β-Si3N4(0001) with 6.0 × 10¹⁴ NH2/cm² and 6.0 × 10¹⁴ NH/cm², etch step (*N)2(*NH)Si(OH) + HF(g) + H2O(g) → (*N)2SiF(OH)···*NH2 + H2O(g) (HF adding across the Si-N back bond (to *NH), with H2O as the proton's relay), periodic slab with a lateral area of 1.50 nm²; RPBE//r²SCAN+rVV10 (remark: r2SCAN+rVV10 missed its lab check on barriers); energy barrier from the adsorbed reactants to the transition state 1.44 eV; transition-state energy minus the sum of the isolated reactant energies 0.77 eV; reverse barrier height (from an intermediate state) 0.73 eV
(2×1) dimer reconstruction of silicon (100) bearing one chemisorbed hydrogen atom on each dimer atom, reaction Si-H* + SiHCl3 → Si-Cl* + SiH2Cl2 (ligand's swap with surface hydrogen), periodic cell with a 1.18 nm² cross section; rev-vdW-DF2//r²SCAN+rVV10 (remark: not checked against measurements); Ea (from the adsorbed state) 1.43 eV; energy of the activated complex with the isolated reactants taken as zero 1.09 eV; back-reaction barrier from the surface-bound products 1.38 eV; overall barrier for reaction and desorption, taken as the largest uphill energy difference from any earlier to any later state 1.43 eV
α-cristobalite SiO2(101) with single silanols (one OH per surface Si) at 4.9 per nm², reaction O-HfCl3* + H2 → O-HfHCl2* + HCl (co-reactant's ligand exchange; following O-H* + HfCl4 → O-HfCl3* + HCl; the grafted Hf is bonded to one O and one OH of the surface), 1.63 nm² slab cell; RPBE//r²SCAN+rVV10 (remark: r2SCAN+rVV10 missed its lab check on barriers); activation barrier from the adsorbed state 1.71 eV; ΔE‡ measured from the infinitely separated reactants 1.72 eV; reverse barrier height with respect to the products in their adsorbed state 0.17 eV; energetic span of the reaction path, desorption included (largest rise from any state to a later one) 1.72 eV
otherwise hydrogen-covered silicon (001)-(2×1) surface, reaction SiH2CH3* + H* → SiH2* + CH4(g) (elimination from an adsorbed fragment; the group's CH3 leaves with the other site's H) at the two atoms of one dimer (Ge-SiH2CH3 and Ge-H), 2.36 nm² slab cell; r²SCAN+rVV10 (remark: not checked against measurements); forward activation energy 2.55 eV
(2×1) Ge(100) with one hydrogen atom chemisorbed on each atom of the surface dimers, etch step (*Ge)2(*GeH)GeH + NH3(g) → (*Ge)2GeH(NH2) + *GeH2 (NH3 breaking the Ge-Ge dimer bond), periodic slab with a lateral area of 1.28 nm²; HSE06-D3(BJ)//r²SCAN+rVV10 with a ωB97M-V cluster correction (remark: r2SCAN+rVV10 missed its lab check on barriers); energy barrier from the adsorbed reactants to the transition state 1.17 eV; transition-state energy minus the sum of the isolated reactant energies 0.95 eV; reverse activation energy 0.67 eV; ΔE‡_overall (maximum of Ej − Ei with state j after state i) 1.17 eV
surface-chlorinated rutile-type TiO2(110) with Cl areal densities of 2.6 nm⁻² (terminal) and 2.6 nm⁻² (bridging), etch step *TiCl + HCl(g) → *TiCl-Cl + H (on 1 O) (HCl splitting its H-Cl bond), lateral cell area of 1.15 nm²; r²SCAN+rVV10 (remark: not checked against measurements; a higher saddle may lie on the way; includes the strain of a crowded layer; sensitive to the slab's thickness; the saddle covers only a later part of the step); intrinsic activation energy (relative to the adsorbed reactant) 0.11 eV; relative energy of the transition state, with the separated reactants as zero -0.57 eV; maximum energy climb along the reaction path, from any state to a later one 0.11 eV
amorphous HfO2 surface with an F coverage of 6.7 nm⁻², etch step HBr(g) → Br (on 1 Hf) + H (on 1 O) (HBr splitting its H-Br bond, starting over Hf and O), lateral cell area of 1.19 nm²; r²SCAN+rVV10 (remark: not checked against measurements; no saddle was found; one patch of a glass that a learned potential made; the barrier from the intact adsorbed state is unknown; the surface is metastable, as it has a lower form); activation energy from the initial state 0.00 eV
bare Mo(110), reaction AlMe* → Al* + Me* (further dissociation; following AlMe3 → AlMe2* + Me* and then AlMe2* → AlMe* + Me*; the grafted Al is bonded to four Mo of the surface), 1.12 nm² cell; RPBE//r²SCAN+rVV10 (remark: not checked against measurements); forward activation energy 1.06 eV